Computed values

[Stillinger-Weber (force field)] rhombohedral Cd2SSe in R3m, -1% (0001) biaxial strain: E_strained − E_unstrained = 2.089 meV per atom, average in-plane stress (tensile positive) = -1.293 GPa
[MACE-MPA-0 (machine-learned potential)] KIn2CSb in P4mm, +1.5% biaxial strain in the (001) plane: E_strained − E_unstrained = 2.122 meV per atom, average in-plane stress (tensile positive) = 0.774 GPa
[MACE-MPA-0 (machine-learned potential)] hexagonal In3GaN4 in P6_3mc, -1% (10-10) biaxial strain: E_strained − E_unstrained = 2.081 meV per atom, average in-plane stress (tensile positive) = -2.245 GPa
[GFN1-xTB (tight binding)] Sn3Si in P3m1, -2% biaxial strain in the (0001) plane: E_strained − E_unstrained = 5.215 meV per atom, average in-plane stress (tensile positive) = -1.559 GPa
[PW91] rock-salt PbTe in Fm-3m, +1% uniaxial strain along [001]: E_strained − E_unstrained = 1.041 meV per atom, σ (uniaxial, tension positive) = 0.998 GPa
[DFT (PBE)] tetragonal BaPbZr2O6 in P4/mmm, +1% (001) biaxial strain, out-of-plane dimension fixed: E_strained − E_unstrained = 3.213 meV per atom, average in-plane stress (tensile positive) = 3.517 GPa
[GFN1-xTB (tight binding)] hexagonal WMoS4 in P-6m2, -2% (0001) biaxial strain (remark: doubtful: it relaxed to a cell whose proportions differ from the given one's by over 8%): E_strained − E_unstrained = 9.621 meV per atom, average in-plane stress (tensile positive) = -4.604 GPa
[PET-MAD-S 1.6+D3(BJ) (machine-learned potential)] rhombohedral HfZrNi2Sn2 in R3m, uniaxial strain ∥ [0001]: +2%, transverse dimensions constant: E_strained − E_unstrained = 4.707 meV per atom, σ (uniaxial, tension positive) = 3.982 GPa
[PET-OMAD-S+D3(BJ) (machine-learned potential)] monoclinic Sr6Ru2ZnO12 in C2/m, -1.2% (001) biaxial strain: E_strained − E_unstrained = 3.009 meV per atom, average in-plane stress (tensile positive) = -3.150 GPa
[DFT (PBE)] PdNi3Si4 in Pm, -1% biaxial strain in the (100) plane (remark: doubtful): E_strained − E_unstrained = 1.464 meV per atom
[DFT (PBEsol)] trigonal Co5Pt2Cu in P3m1, +1.5% (0001) biaxial strain, out-of-plane dimension fixed (remark: doubtful): E_strained − E_unstrained = 9.471 meV per atom
[PET-OMat-S (machine-learned potential)] Hf2CN in C2/m, -3% uniaxial strain along [100]: E_strained − E_unstrained = 13.28 meV per atom, σ (uniaxial, tension positive) = -11.78 GPa
[rev-vdW-DF2] tetragonal SnF4 (stannic fluoride) in I4/mmm, -1.6% (001) biaxial strain: E_strained − E_unstrained = 7.576 meV per atom, average in-plane stress (tensile positive) = -4.959 GPa
[rigid-ion Morse (force field)] tetragonal barium metatitanate in P4mm, under uniaxial strain of -0.5% in the [001] direction (remark: doubtful): E_strained − E_unstrained = 0.130 meV per atom, σ (uniaxial, tension positive) = -0.667 GPa
[DFT (PBE)] tetragonal Mg3ZnO4 in P4/mmm, under uniaxial strain of -3.6% in the [001] direction: E_strained − E_unstrained = 9.392 meV per atom, σ (uniaxial, tension positive) = -8.901 GPa
[SevenNet-l3i5 (machine-learned potential)] monoclinic Al2AsN in Cm, -1% (010) biaxial strain: E_strained − E_unstrained = 1.492 meV per atom, average in-plane stress (tensile positive) = -1.521 GPa
[GFN1-xTB (tight binding)] rhombohedral Sn6Ge3Si in R3m, -0.8% (0001) biaxial strain: E_strained − E_unstrained = 0.906 meV per atom, average in-plane stress (tensile positive) = -0.702 GPa
[PBE+D3(BJ)] WSSe in P-6m2, -2% biaxial strain in the (0001) plane: E_strained − E_unstrained = 12.81 meV per atom, average in-plane stress (tensile positive) = -5.704 GPa
[DFT (PBE)] orthorhombic TlInAsBr in Fmmm, +3% (001) biaxial strain, out-of-plane dimension fixed: E_strained − E_unstrained = 8.485 meV per atom, average in-plane stress (tensile positive) = 1.378 GPa
[DFT (PBE)] Ir5Sn7 in I4mm, +3% uniaxial strain along [001], other dimensions held: E_strained − E_unstrained = 11.51 meV per atom, σ (uniaxial, tension positive) = 5.941 GPa
[DFT (PBE)] AgInAu2Sn in P3m1, -2.4% biaxial strain in the (10-10) plane (remark: doubtful): E_strained − E_unstrained = 0.713 meV per atom
[DFT (PBE)] orthorhombic SnSiO4 in Pmn2_1, +1.2% (001) biaxial strain: E_strained − E_unstrained = 3.059 meV per atom, average in-plane stress (tensile positive) = 4.213 GPa
[rigid-ion Morse (force field)] tetragonal Ba2TiZrO6 in P4/mmm, under uniaxial strain of -2% in the [100] direction: E_strained − E_unstrained = 4.693 meV per atom, σ (uniaxial, tension positive) = -5.498 GPa
[PET-MAD-S 1.6 (machine-learned potential)] monoclinic HfZr2TiO8 in Pm, +2.4% (001) biaxial strain: E_strained − E_unstrained = 8.282 meV per atom, average in-plane stress (tensile positive) = 4.623 GPa